First-principles data

Calculations on a pair made of a carbon-for-oxygen substitution and a phosphorus-for-silicon substitution in quartz (SiO2) in P3221, #154 (charge +1, spin 1, about C1 symmetry, nucleus: P with 3 O at 1.53 Å and 1 C at 1.71 Å, part of the defect, 1.71 Å from the atom with the most spin) with DFT-HSE06 (remark: the isotropic part lacks core polarization) yield a ³¹P Fermi contact hyperfine constant of -68.8 MHz and a ³¹P dipolar HFC A_dip (A∥ = A_iso + 2A_dip) of -5.15 MHz.
Calculations on Ge on Si's site next to a vacancy of N in beta-Si3N4 in P63/m (on the N site with 3 Si neighbours at a mean 1.73 Å, net spin 1 μB at charge 0 and 0 μB at charge -1, in a metastable form at charge -1) with DFT-r2SCAN (remark: such energies were too low in their lab check) yield a vertical emission energy for radiative capture of an electron by the defect in charge state 0 of 1.50 eV, a vertical photoionisation energy for electron release from charge state -1 of 3.58 eV, an Eem for hole capture at q = -1 (vertical, if radiative) of 1.40 eV and a vertical optical ionization energy, hole to the valence band, initial charge state 0 of 3.48 eV.